{"formula": "BaPd2Al5", "sg": "Immm", "xc": "HSE06", "calculated E_g [eV]": 0.00}
{"formula": "Sn2Ge7C3", "sg": "Cm", "xc": "LDA", "DOS within ~0.4 eV of E_F [states/eV per atom]": 0.081}
{"formula": "yttrium tantalate", "sg": "Pmn2_1", "xc": "HSE06", "unit-cell edge length a [Å]": 3.545, "b lattice parameter [Å]": 7.901, "unit-cell parameter c [Å]": 5.461, "ρ_calc [g cm⁻³]": 7.249, "nearest-neighbor distance averaged over all atoms [Å]": 1.999, "minimum atomic pair distance r_min [Å]": 1.830, "expt.": "YTaO4 (phase not stated): density 7.5 g/cm³ (Nb-activated phosphor)"}
{"formula": "(101) La2Y4Sn3O2 surface", "sg": "I4/mmm", "case": "4.6 Å slab", "xc": "r²SCAN", "vacuum work function [eV]": 2.68}
{"formula": "Cs2AgAuCl2Br4", "sg": "I4/mmm", "case": "S substituting for Cl, 1 in 8", "xc": "PET-OMat-S+D3(BJ) (machine-learned potential)", "ΔE_sub [eV]": 2.69}
{"formula": "Cs2CaCd2S4", "sg": "C2/m", "xc": "r²SCAN", "atomic volume [A^3/atom]": 29.3}
{"formula": "IrCoGa2", "sg": "Fm-3m", "case": "neutral Ir-on-Co antisite, 32-atom cell", "xc": "r²SCAN", "remark": "doubtful", "total spin moment per cell [μB]": 6.715}
{"formula": "Ta2MoMn", "sg": "P4/mmm", "case": "(110) surface, 11.0 Å film", "xc": "MACE-MPA-0 (machine-learned potential)", "surface energy γ [J/m²]": 2.60}
{"formula": "sodium hexachlorozirconate", "sg": "R-3", "case": "2D sheet, N = 3 layers", "xc": "rVV10", "IP [eV]": 8.10}
{"formula": "(11-20) Sc4InC2S surface", "sg": "P-6m2", "case": "5.0 Å slab", "xc": "PET-OMat-S (machine-learned potential)", "surface energy γ [J/m²]": 1.48}
{"formula": "Cd8S7Se", "sg": "Pmm2", "case": "neutral Cd vacancy (site 5 of 6), 32-atom cell", "xc": "r²SCAN", "average outward breathing displacement of the defect's nearest neighbours [Å]": -0.161, "largest displacement magnitude among host-lattice atoms [Å]": 0.233}
{"formula": "(11-20) NaYSSe surface", "sg": "R3m", "case": "8.0 Å slab", "xc": "HSE06", "conduction band minimum below the vacuum level [eV]": 2.35}
{"formula": "Sr2AuZn3", "sg": "Fmmm", "case": "point defect Ga_Zn (site 2 of 2), 1/18 substitution", "xc": "PET-OMat-S (machine-learned potential)", "ΔE_sub [eV]": -0.26}
{"formula": "(110) Y2PdGa surface", "sg": "P4/mmm", "case": "7.4 Å slab", "xc": "r²SCAN", "surface energy γ [J/m²]": 1.16}
{"formula": "(110) Ba3Mg2 surface", "sg": "P4/mmm", "case": "12.1 Å slab", "xc": "r²SCAN", "DOS within ~0.2 eV of E_F [states/eV per atom]": 1.179}
{"formula": "(001) Cu2Al surface", "sg": "Cmcm", "case": "8.5 Å slab", "xc": "MACE-MPA-0 (machine-learned potential)", "surface energy γ [J/m²]": 1.14}
{"formula": "Ti3Co4Cu", "sg": "R-3m", "case": "point defect Va_Co⁰ (next to 6 Co, 1 Cu and 7 Ti), 32-atom supercell", "xc": "r²SCAN", "average outward breathing displacement of the defect's nearest neighbours [Å]": -0.020, "largest displacement magnitude among host-lattice atoms [Å]": 0.115}
{"formula": "(100) Ta9Nb2 surface", "sg": "C2/m", "case": "7.7 Å slab", "xc": "PBEsol", "DOS within ~0.2 eV of E_F [states/eV per atom]": 1.201}
{"formula": "Hf3S3Se2Te", "case": "point defect S_Se⁰ in a sheet, 36-atom supercell", "xc": "HSE06", "remark": "doubtful", "conduction band minimum below the vacuum level [eV]": 4.73}
{"formula": "Lu2TiO5", "sg": "Cmcm", "case": "(001) surface, 10.3 Å film", "xc": "vdW-DF", "calculated smallest valence-to-conduction band gap at the same k-point [eV]": 3.294}
{"formula": "Zr5In", "sg": "Cmmm", "case": "(100) surface, 8.8 Å film", "xc": "vdW-DF", "remark": "doubtful: it includes the strain energy of another functional's geometry", "surface energy γ [J/m²]": 1.52}
{"formula": "TiNiSi-type MnNiGe", "xc": "PBEsol+DMFT", "largest persistent d-electron local moment in the paramagnet [μB]": 3.138, "largest instantaneous d-shell magnetic moment [μB]": 3.380}
{"formula": "(100) TiV2Mn surface", "sg": "Immm", "case": "8.8 Å slab", "xc": "LDA", "remark": "doubtful: it includes the strain energy of another functional's geometry", "surface energy γ [J/m²]": 3.08}
{"formula": "VGaO3", "sg": "P6_3/mmc", "xc": "SevenNet-0 (machine-learned potential)", "lowest zone-center optical phonon frequency (negative if imaginary) [cm^-1]": 76.04}